DFT results

r2SCAN+rVV10 predicts that the band of the C-H stretch of CH3 bonded to N (one mode per cell) at the reacting site after the step Hf(NEtMe)4 → Hf(NEtMe)3* + NEtMe* on bare α-quartz SiO2(0001), closed by siloxane bridges (1.4 nm² cell) (remark: the product may have lower forms) has a mean internuclear distance r of the bonds taking part in the stretch of 1.103 Å and a longitudinal interatomic force constant (Cartesian IFC) of the bond of 26.7 eV/Å².
rev-vdW-DF2 gives the band of the antisymmetric Si-N stretch of N bonded to Hf and two Si (one mode per cell) at the reacting site before the step N-HfCl3* + NH3 → N-HfCl2(NH2)* + HCl (earlier: HfCl4 binds at N-H and loses Cl as HCl) on β-Si₃N₄(0001) with NH₂ and NH coverages of 6.0 and 6.0 nm⁻² (cell area 1.5 nm²) a mean internuclear distance r of the bonds taking part in the stretch of 1.714 Å.
rev-vdW-DF2 predicts that the band of the O-H stretch of OH bonded to Hf (3 modes per cell) at the reacting site before the step O-H* + HfI4 → O-HfI3* + HI on hydroxylated m-HfO₂(-111) with 2.3 terminal and 2.3 bridging OH groups per nm² (cell area 1.3 nm²) has a mean internuclear distance r of the bonds taking part in the stretch of 0.972 Å.
r2SCAN+rVV10 predicts that the band of the symmetric Si-H stretch of SiH2 bonded to two Si (one mode per cell) at the reacting site after the step Si2H6(g) → Si2H5* + H* (at the two atoms of one dimer (bare Si and bare Si)) on otherwise H-covered Si(001)-2×1 (2.4 nm² cell) (remark: the product may have lower forms) has a mean internuclear distance r of the bonds taking part in the stretch of 1.491 Å and a longitudinal interatomic force constant (Cartesian IFC) of the bond of 16.1 eV/Å².
PBEsol gives the band of the Al-N stretch of NH2 bonded to Al and Hf (mixed with the motion of the slab's own bonds; one mode per cell) at the reacting site after the step N-H* + Hf(NMe2)4 → N-Hf(NMe2)3* + HNMe2 on AlN(10-10) passivated with one NH₂ group on every outermost Al and one H atom on every outermost N (cell area 0.9 nm²) (remark: the product may have lower forms) a mean internuclear distance r of the bonds taking part in the stretch of 1.882 Å.
PBEsol predicts that the band of the Si-Si stretch of SiH2 bonded to two Si (mixed with the motion of the slab's own bonds; Si-Si stretch of SiH2 bonded to Si; one mode per cell) at the reacting site after the step Si2H6(g) → Si2H5* + H* (at the two atoms of one dimer (bare Si and bare Si)) on clean Si0.75Ge0.25(001)-2×1 (cell area 2.4 nm²) (remark: the product may have lower forms) has a mean internuclear distance r of the bonds taking part in the stretch of 2.344 Å.
PBEsol gives the band of the antisymmetric C-H stretch of CH3 bonded to O (5 modes per cell) at the reacting site after the step O-H* + Hf(OMe)4 → O-Hf(OMe)3* + MeOH on hydroxylated α-Al₂O₃(0001) with a bridging OH density of 15.3 nm⁻² (cell area 1.4 nm²) (remark: the product may have lower forms) a mean internuclear distance r of the bonds taking part in the stretch of 1.109 Å.
r2SCAN+rVV10 predicts that the band of the antisymmetric Zn-F stretch of F bonded to two Zn (mixed with the skeletal bend at Zn bonded to two F and two O; skeletal bend at Zn bonded to four F and O; the higher in wavenumber of 2 such; 8 modes per cell) on fluorinated wurtzite ZnO(10-10), with 11.9 F per nm² (1.3 nm² cell) has a mean internuclear distance r of the bonds taking part in the stretch of 1.935 Å, a longitudinal interatomic force constant (Cartesian IFC) of the bond of 7.0 eV/Å² and a share of the assigned vibration in the band of 52 %.
PBEsol gives the band of the S-H stretch of SH bonded to Zn (mixed with the S-H stretch of SH2 bonded to Zn; the higher in wavenumber of 2 such; one mode per cell) on zinc-blende ZnS(110) slab bearing two intact H₂S, one SH and one H for every three surface Zn atoms (cell area 1.2 nm²) a mean internuclear distance r of the bonds taking part in the stretch of 1.358 Å.
PBEsol gives the band of the O-H stretch of OH bonded to Ga (4 modes per cell) on hydroxylated β-Ga₂O₃(010) surface with 5.8 terminal and 5.8 bridging OH groups per nm² (cell area 1.4 nm²) a mean internuclear distance r of the bonds taking part in the stretch of 0.974 Å.
r2SCAN+rVV10 gives the band of the symmetric N-H stretch of NH2 bonded to N and Ru (one mode per cell) at the reacting site after the step N2H4 → NHNH2* + H* (N2H4 dissociates at a bond to H) on Ru(0001) (clean) (cell area 1.0 nm²) (remark: the product may have lower forms) a mean internuclear distance r of the bonds taking part in the stretch of 1.021 Å and a longitudinal interatomic force constant (Cartesian IFC) of the bond of 38.3 eV/Å².